Calculated properties

crystal, space group, theory, remark, "EFS(CH4 dissociation, adjacent fragments, r²SCAN) [eV]"
Zr4N5(31-2), C2/m, r2SCAN meta-GGA, "on (31−2), C next to Zr, H to N", 0.35